When the (001) surface plane of GaVF₅ (C2/c) is calculated with r²SCAN+U, the surface energy is 0.61 J/m².

When the (110) surface of Ag2HgGeTeSe3 (Cm) is calculated with r²SCAN+rVV10, the surface energy is 0.37 J/m².

When the (100) surface plane of Mg₆IrV₁₁O₃₆ (Cm) is calculated with r2SCAN meta-GGA (remark: may be polar), the surface energy is 0.65 J/m².

When the (100) surface plane of TaNb₃₈O₄₀ (P4) is calculated with r2SCAN meta-GGA, the surface energy is 2.07 J/m².

When the (110) surface of In2Ga3AlAs6 (P1) is calculated with r²SCAN+rVV10, the surface energy is 0.71 J/m².

We ran r²SCAN+rVV10 on the (001) surface plane of CsNO₃ (Pnma) and found that its surface energy is 0.24 J/m².

We ran r2SCAN meta-GGA on the (331) surface plane of MgAgAs-type ScAuSn (remark: may be polar) and found that its surface energy is 1.45 J/m².

When the (110) surface plane of Li₅Bi₄S₉ (I4/mmm) is calculated with r²SCAN+rVV10, the surface energy is 0.41 J/m².

When the (100) surface plane of MgAg₃ (I4/mmm) is calculated with r2SCAN meta-GGA, the surface energy is 1.02 J/m².

We ran r²SCAN+rVV10 on the (10-10) surface plane of SrAg₂GeS₄ (P3₂21) and found that its surface energy is 0.53 J/m².

When the (20-1) surface of PdGa5Al3O14 (Cm) is calculated with r2SCAN meta-GGA, the surface energy is 1.23 J/m².

We ran r2SCAN meta-GGA on the (01-18) surface plane of CaHfZr₂C₂N₂ (R3m) and found that its surface energy is 1.39 J/m².

When the (421) surface plane of Mo₂P (Pnnm) is calculated with r2SCAN meta-GGA, the surface energy is 1.89 J/m².

When the (21-31) surface of Ni5Pt3 (R-3m) is calculated with r2SCAN meta-GGA, the surface energy is 2.11 J/m².

We ran r²SCAN+U on the (100) surface plane of Fe₂GaV₃O₁₂ (Cmcm) and found that its surface energy is 0.86 J/m².

We ran r²SCAN+rVV10 on the (01-12) surface plane of Cs₂Ag (P-3m1) and found that its surface energy is 0.13 J/m².